Calculated properties

When B substituting for C in hexagonal Ti₆CSb₂ [P-62m] (on 1 of 6 sublattice sites) is calculated with SOGGA, the density of states within about 0.4 eV of the Fermi level is 0.909 states/eV per atom.
When the (101) tetragonal CuInSn surface [P4₂/mmc] (film thickness 10.9 Å) is calculated with HSE06, the work function is 4.21 eV.